First-principles data

| Compound | System | Functional | Remark | Result |
|---|---|---|---|---|
| an interstitial O2 molecule in amorphous In-Ga-Zn oxide (In:Ga:Zn = 1:2:1) | at a site beside a void where it rests at charge 0 as a triplet O2 molecule, with O bonded to In at 2.59 Å, and O bonded to In at 2.45 Å | HISS | a learned potential made the glass; not checked against measurements, and a related check on crystals missed; one site in one model; includes a lasting rearrangement of the glass | (0/−) level's depth below the conduction band minimum 1.88 eV; (−/2−) level's depth below the conduction band minimum 0.96 eV |
| molecular O<sub>2</sub> at an interstitial site in a-In-Zn-O (In:Zn atomic ratio 1:2) | void-adjacent site average | r2SCAN | a learned potential made the glass; not checked against measurements, and a related check on crystals missed | (0/2−) level's depth below the conduction band minimum 0.30 eV; (0/−) level's depth below the conduction band minimum 0.47 eV; (−/2−) level's depth below the conduction band minimum 0.15 eV |
| O interstitial in an amorphous In-Ga mixed oxide (In:Ga = 1:1 by moles of metal) | at a site where it rests at charge 0 as a peroxide ion, with O bonded to In at 2.19 Å, In at 2.24 Å, Ga at 2.33 Å, and O bonded to Ga at 1.87 Å, In at 2.36 Å | r2SCAN | a learned potential made the glass; not checked against measurements, and a related check on crystals missed; a single hole may be bound too weakly; one site in one model | (0/−) level's depth below the conduction band minimum 0.66 eV; (−/2−) level's depth below the conduction band minimum 0.63 eV; (0/−) level relative to the valence band maximum 0.76 eV; (−/2−) level relative to the valence band maximum 0.79 eV |
| oxygen vacancy (V_O) in amorphous indium gallium zinc oxide with In:Ga:Zn = 2:3:1 | sample #1, 174 atoms | HSE06 | a learned potential made the glass; not checked against measurements; the RPA puts such levels lower in energy | defect level +2/0 below E<sub>C</sub> (positive = below the CBM), with each charge state at its minimum-energy site -0.24 eV |
| F_O defect in a-In-Ga-Zn-O with a cation ratio of In:Ga:Zn = 2:2:1 | on a threefold-coordinated O site with In neighbors at 2.04, 2.06 and 2.07 Å in the pristine host | HISS | a learned potential made the glass; not checked against measurements; one site in one model | (+/−) level's depth below the conduction band minimum -0.34 eV |
| interstitial O in amorphous InGaZnO4 (cooled at 270 K/ps) | at a site where it rests at charge 0 as a peroxide ion, with O bonded to Zn at 2.00 Å, In at 2.07 Å, Ga at 2.30 Å, and O bonded to Ga at 1.95 Å, In at 2.31 Å, In at 2.56 Å | HSE06 | a learned potential made the glass; not checked against measurements, and a related check on crystals missed; a single hole may be bound too weakly; one site in one model | (0/−) level's depth below the conduction band minimum 0.74 eV; (0/−) level relative to the valence band maximum 1.86 eV |
| N_O defect in a-In-Ga-Zn-O with a cation ratio of In:Ga:Zn = 4:2:3 | first shell of the O site before the defect is introduced: Ga at 1.85 Å, Zn at 1.87 Å, In at 2.14 Å | r2SCAN | a learned potential made the glass; not checked against measurements, and a related check on crystals missed; a single hole may be bound too weakly; one site in one model | (+/0) level's depth below the conduction band minimum 0.76 eV; (0/−) level's depth below the conduction band minimum 0.38 eV; (+/0) level relative to the valence band maximum 0.24 eV; (0/−) level relative to the valence band maximum 0.62 eV |
| an interstitial O2 molecule in amorphous In-Ga-Zn oxide (In:Ga:Zn = 10:1:1) | at a site beside a void where it rests at charge 0 as a triplet O2 molecule, with O bonded to no metal, and O bonded to In at 2.43 Å | HISS | a learned potential made the glass; not checked against measurements, and a related check on crystals missed; one site in one model | (0/2−) level's depth below the conduction band minimum 0.96 eV; (0/−) level's depth below the conduction band minimum 1.14 eV; (−/2−) level's depth below the conduction band minimum 0.78 eV |
| amorphous indium gallium zinc oxide (In:Ga:Zn = 1:1:4 in atomic ratio) with interstitial oxygen | site that forms a peroxide in charge state 0, with one O bonded to Zn at 2.00 Å and In at 2.23 Å and the other to Zn at 1.97 and 1.98 Å | HSE06 (relaxed in HSE06) | a learned potential made the glass; not checked against measurements, and a related check on crystals missed; the RPA puts such levels lower in energy; one site in one model; includes a lasting rearrangement of the glass | (0/2−) level's depth below the conduction band minimum 1.02 eV |
| O-vacancy defect in an a-In-Ga-O film composition of In:Ga = 2:1 (atomic) | mean across samples | HSE06 (relaxed in HSE06) | a learned potential made the glass; not checked against measurements; the RPA puts such levels lower in energy; some of its traps are shallow in r2SCAN, and may ionise in a larger cell | defect level +2/0 below E<sub>C</sub> (positive = below the CBM), with each charge state at its minimum-energy site -0.47 eV |
| F on O's site in amorphous In-Ga-Zn oxide (In:Ga:Zn = 2:1:1) | at an O site originally bonded to Ga at 1.87 Å, In at 2.05 Å, In at 2.14 Å | HISS | a learned potential made the glass; not checked against measurements; one site in one model; includes a lasting rearrangement of the glass | (+/−) level's depth below the conduction band minimum -0.16 eV |
| oxygen vacancy (V_O) in amorphous indium gallium zinc oxide with In:Ga:Zn = 1:4:1 | sample #4, 174 atoms | HSE06 | a learned potential made the glass; not checked against measurements; the RPA puts such levels lower in energy | defect level +2/0 below E<sub>C</sub> (positive = below the CBM), with each charge state at its minimum-energy site 0.26 eV |
| free-standing hexagonal BN monolayer with one B atom replaced by Sn | - | dielectric-dependent range-separated hybrid r²SCAN | the conduction band edge is a weakly bound state; such values missed their lab check | (+/0) level's depth below the conduction band minimum 7.00 eV; (0/−) level's depth below the conduction band minimum 3.93 eV |
| O vacancy occupied by a single H atom in amorphous In-Ga-Zn-O (In:Ga:Zn = 1:3:2) | averaged over sites | r2SCAN | a learned potential made the glass; not checked against measurements; the RPA puts such levels lower in energy; some of its traps are shallow in r2SCAN, and may ionise in a larger cell | (+/−) level's depth below the conduction band minimum -0.57 eV; (+1/-1) charge transition level below the conduction band minimum, after any downhill hop in each charge state -0.69 eV |
| nitrogen incorporated in place of oxygen in an amorphous In-Ga-O network (In-to-Ga ratio of 3 to 1) | on a threefold-coordinated O site with In neighbors at 2.06, 2.07 and 2.10 Å in the pristine host | HSE06 (relaxed in HSE06) | a learned potential made the glass; not checked against measurements, and a related check on crystals missed; the RPA puts such levels lower in energy; one site in one model | (+/−) level's depth below the conduction band minimum 0.12 eV |
| O-vacancy defect in an a-Ga-Zn-O film composition of Ga:Zn = 1:2 (atomic) | sample #2, 156 atoms | HSE06 | a learned potential made the glass; not checked against measurements; the RPA puts such levels lower in energy; corrected for the glass's own relaxation | defect level +2/0 below E<sub>C</sub> (positive = below the CBM), with each charge state at its minimum-energy site -0.14 eV |
| a-Ga<sub>2</sub>O<sub>3</sub>:O_i | at a site where it relaxes in charge state 0 to a peroxide ion, with O–Ga bonds of 1.95 and 2.01 Å on one O and 2.02 and 2.13 Å on the other | DD-PBE0 | a learned potential made the glass; not checked against measurements, and a related check on crystals missed; a single hole may be bound too weakly; one site in one model | (0/−) level's depth below the conduction band minimum 1.53 eV; (−/2−) level's depth below the conduction band minimum 2.52 eV; (0/−) level relative to the valence band maximum 3.21 eV; (−/2−) level relative to the valence band maximum 2.22 eV |
| oxygen vacancy (V_O) in amorphous indium gallium zinc oxide with In:Ga:Zn = 1:1:2 | averaged over sites | r2SCAN | a learned potential made the glass; not checked against measurements; the RPA puts such levels lower in energy; some of its traps are shallow in r2SCAN, and may ionise in a larger cell | (2+/0) level's depth below the conduction band minimum -0.16 eV; (+2/0) charge transition level below the conduction band minimum, after any downhill hop in each charge state -0.24 eV; ε(+2/0) below the CBM, with both charge states at the same site -0.09 eV |
| N on O's site in amorphous Ga-Zn oxide (Ga:Zn = 1:5) | at an O site originally bonded to Zn at 1.90 Å, Zn at 1.95 Å, Zn at 1.99 Å, Zn at 2.06 Å | r2SCAN | a learned potential made the glass; not checked against measurements, and a related check on crystals missed; a single hole may be bound too weakly; one site in one model; the holes would rather be in the valence band | (+/0) level's depth below the conduction band minimum 1.37 eV; (+/0) level relative to the valence band maximum -0.07 eV |
| nitrogen incorporated in place of oxygen in an amorphous Ga-Zn-O network (Ga-to-Zn ratio of 2 to 1) | on a threefold-coordinated O site with Ga neighbors at 1.84, 1.86 and 1.87 Å in the pristine host | DD-PBE0 | a learned potential made the glass; not checked against measurements, and a related check on crystals missed; a single hole may be bound too weakly; one site in one model | (+/0) level's depth below the conduction band minimum 2.16 eV; (0/−) level's depth below the conduction band minimum 2.23 eV; (+/0) level relative to the valence band maximum 2.50 eV; (0/−) level relative to the valence band maximum 2.42 eV |
| N on O's site in amorphous In-Ga-Zn oxide (In:Ga:Zn = 2:1:2) | at an O site originally bonded to Ga at 1.82 Å, In at 2.17 Å, In at 2.27 Å, In at 2.31 Å | HSE06 | a learned potential made the glass; not checked against measurements, and a related check on crystals missed; the RPA puts such levels lower in energy; one site in one model | (+/−) level's depth below the conduction band minimum 1.13 eV |
| interstitial O in amorphous In-Zn oxide (In:Zn = 1:1) | at a site where it rests at charge 0 as a peroxide ion, with O bonded to Zn at 2.04 Å, In at 2.21 Å, Zn at 2.27 Å, and O bonded to Zn at 2.07 Å, In at 2.17 Å, Zn at 2.28 Å | DD-PBE0 | a learned potential made the glass; not checked against measurements, and a related check on crystals missed; a single hole may be bound too weakly; one site in one model | (0/−) level's depth below the conduction band minimum 0.58 eV; (−/2−) level's depth below the conduction band minimum 0.96 eV; (0/−) level relative to the valence band maximum 2.03 eV; (−/2−) level relative to the valence band maximum 1.65 eV |
| F on O's site in amorphous In-Ga oxide (In:Ga = 1:2) | at an O site originally bonded to Ga at 1.89 Å, Ga at 2.10 Å, In at 2.21 Å, In at 2.24 Å | r2SCAN | a learned potential made the glass; not checked against measurements; one site in one model; in a larger cell the conduction band may take its electrons; includes a lasting rearrangement of the glass | (+/−) level's depth below the conduction band minimum -0.94 eV |
| an O vacancy in amorphous In-Ga-Zn oxide (In:Ga:Zn = 1:3:6) | mean over 12 sites with 1 Ga + 3 Zn around the O site | HSE06 | a learned potential made the glass; not checked against measurements; the RPA puts such levels lower in energy; some of its traps are shallow in r2SCAN, and may ionise in a larger cell | (2+/0) level's depth below the conduction band minimum 0.01 eV; (+2/0) charge transition level below the conduction band minimum, after any downhill hop in each charge state -0.06 eV; ε(+2/0) below the CBM, with both charge states at the same site 0.16 eV |